Simulation summary

Crystal	Space group	Case	Method	Remark	Result
short-circuited Ru(0001)/Hf$_{0.5}$Zr$_{0.5}$O$_{2}$(111)/Ru(0001) capacitor with a polar Pca2_1 film	-	6 cation planes thick, ordered alloy, hcp Ru strained to fit the film, abrupt single-domain model, polarization counted from cubic fluorite, with Al in place of all the outermost cations and 1/2 O removed for each outermost cation at its top interface	LDA on r2SCAN+rVV10 geometries	not checked against measurements	Φ$_{Bn}$(P↑) − Φ$_{Bn}$(P↓), averaged over both interfaces -0.14 eV; energy difference between polarization states (up minus down) -0.24 J/m²
NH$_{3}$ binding to [Au(NH$_{3}$)$_{2}$(H$_{2}$O)$_{2}$]³⁺ in water (giving [Au(NH$_{3}$)$_{3}$(H$_{2}$O)]³⁺ + H$_{2}$O)	-	-	LC-ωPBE-D3(BJ)/SMD//B3LYP-D4 with no outer waters	the same calculation in ωB97M-V/SMD missed its lab check; the method's mean absolute error on like measurements is 8.8 log units	log K for binding at 25 °C 18.1
a-SiCN:H with 21 at.% H (modeled as Si$_{46}$N$_{32}$C$_{26}$H$_{28}$)	-	one Cl2 molecule, deepest energy well in a single cell, centered 1.77 Å from the closest atom of the undisturbed matrix, with a closest contact of 1.93 Å between Cl and H	PBE0-D3(BJ) on r2SCAN+rVV10 geometries	not checked against measurements; the glass is a bond-switching model; for the intact gas, which may also react with the glass	solution energy E$_{sol}$ (gas-phase reference, negative = bound) 0.80 eV
amorphous SiO2 with 4.1 OH per nm²	-	reaction O-H* + Hf(OtBu)4 → O-Hf(OtBu)3* + tBuOH (Hf(OtBu)4 = tetrakis(tert-butoxo)hafnium) at a full inhibitor layer of acetic acid (bound by AcOH + OH* → C2H3O2* + H2O; 3.4 per nm²), less one molecule per cell,, 1.45 nm² cell	r2SCAN+rVV10	not checked against measurements; one patch of a glass that a learned potential made; the separated products may be too high; the slab has a lower form	E(separated products) − E(separated reactants) -0.89 eV
amorphous 1:2:1 indium-gallium-zinc oxide	-	Zn atom (bonded to 4 O; 3.99 Å from the defect) at an O vacancy holding one H (charge +1; as H on metal; the missing O was bonded to 3 Ga; nearest metals Ga at 1.7 Å, Ga at 2.7 Å, Zn at 3.2 Å, Ga at 3.3 Å and Zn at 3.5 Å)	r2SCAN	not checked against measurements; a learned potential made the glass; without the cell's charged background, about 0.2 eV higher per unit of positive charge; with the core hole its sign may differ	initial-state Zn 1s core-level binding energy shift relative to the Zn average in the defect-free film -0.32 eV; initial-state Zn 1s core-level binding energy shift relative to the same atom in the defect-free structure 0.12 eV
I on P's site in free-standing monolayer phosphorene	-	-	r2SCAN+rVV10	depends on the cell's size; not checked against measurements	formation energy when neutral (from solid I and black P) 1.41 eV; formation energy when neutral (with P from the monolayer itself and the rest from the elements) 1.51 eV
a-InGaZnO$_{4}$ at a low density of 5.53 g/cm³	-	O atom (bonded to 1 In, 1 Ga and 1 Zn; 2.44 Å from the defect) at an O vacancy holding one H (charge -1; as H on metal; the missing O was bonded to 1 In and 2 Ga; nearest metals Ga at 1.6 Å, In at 2.3 Å, Ga at 2.6 Å, Zn at 3.5 Å and Ga at 3.5 Å)	r2SCAN	such values missed their lab check; a learned potential made the glass; metals trap two of the electrons, and in HSE06 such forms are almost never as stable as charge +1; includes a lasting rearrangement of the glass	¹⁷O QCC (C_Q) 5.18 MHz; EFG asymmetry parameter η 0.74
amorphous 2:2:1 indium-gallium-zinc oxide	-	O atom (bonded to 2 Ga and 2 Zn; 2.81 Å from the defect) at interstitial H (charge -1; as a hydroxyl; nearest metals Zn at 2.4 Å, In at 2.7 Å, In at 2.8 Å, Ga at 2.9 Å and In at 3.1 Å)	r2SCAN	not checked against measurements; a learned potential made the glass; metals trap two of the electrons, and in HSE06 such forms are almost never as stable as charge +1; without the cell's charged background, about 0.2 eV higher per unit of positive charge; with the core hole its sign may differ	initial-state O 1s core-level binding energy shift relative to the O average in the defect-free film 1.07 eV; initial-state O 1s core-level binding energy shift relative to the same atom in the defect-free structure -0.09 eV
anatase TiO2 with 1 Pb for Ti and 1 O vacancy in 12 formula units	-	lowest arrangement found, stress-free, space group P1, the ideal anatase cell's axes a ≤ b	PBEsol on r2SCAN+rVV10 geometries	this method missed its lab check; the anatase cell is partly reconstructed	electronic contribution to the permittivity along a 6.27; high-frequency dielectric constant along b 6.53; ε$_{∞}$ along c 5.88
missing O atom with H added, near the boundary of amorphous SiO$_{2}$ on amorphous InGaZnO$_{4}$	-	1.3 Å deep in a-InGaZnO$_{4}$, measured from interface 1	r2SCAN	one site in one model; a lower structure may be missing; the passivant doesn't stay bonded at the defect; includes a wider rearrangement of the stack; not checked against measurements	binding energy of H relative to a free H atom (positive if bound), charge state +2 before and after binding 1.85 eV; detachment energy of hydrogen as a free atom when the Fermi level lies at the valence band edge of amorphous InGaZnO$_{4}$ 4.68 eV; energy required to remove the H atom to a free atom, with the Fermi level at midgap of amorphous InGaZnO$_{4}$ 3.92 eV; binding energy E$_{b}$ referenced to an isolated H atom, positive for a bound state, for the Fermi level at the conduction band minimum of amorphous InGaZnO$_{4}$ 3.17 eV
clean α-Al$_{2}$O$_{3}$(0001)	-	Cl atom (in Cl3Ge; bonded to Ge; one of 2 alike) of reacted GeCl4 (split into Cl3Ge (on Al and O) and Cl (on Al)), surface coverage 0.73 nm⁻²	r2SCAN+rVV10	other products may be lower	Cl–Ge bond length 2.08 Å; perpendicular height above the outermost heavy atom of the adsorbate-free substrate 2.8 Å
gas-phase dissociative ionization e⁻ + AlMe2(NCO) → AlMe(NCO)⁺ + CH3 + 2 e⁻	-	-	PBE0-D3(BJ)//ωB97X-D3(BJ)	not checked against measurements	thermodynamic energy threshold E$_{thr}$ at 0 K 10.33 eV
atomic O adsorbed on clean Ru(0001)	-	coverage of 0.99 nm⁻²	rev-vdW-DF2	-	shortest O-Ru bond length between adsorbate and surface 1.99 Å
amorphous 4:1:1 indium-gallium-zinc oxide	-	O atom (bonded to 1 In and 3 Zn at 1.97 to 2.14 Å), melt-quench model no. 1, without defects	r2SCAN with semicore states	such values missed their lab check; a learned potential made the glass	¹⁷O QCC (C_Q) 1.88 MHz
hexagonal GaN	-	Ge$_{N}$, q = 0, S = 1/2, approximately C1 symmetry	r2SCAN on HSE06 geometries	-	summed spin population Σρ(Ga) 0.23 electrons; summed spin population Σρ(Ge) 0.38 electrons; summed spin population Σρ(N) 0.39 electrons
Ge	Fd-3m	hexagonal stacking band of 4 layers on (111), both faces combined, in a supercell with a 53 Å repeat	r2SCAN	not checked against measurements	calculated band gap reduction 0.166 eV; valence band maximum relative to that of the perfect crystal 0.091 eV; conduction-band-edge shift with respect to the defect-free crystal, ΔE$_{CBM}$ -0.075 eV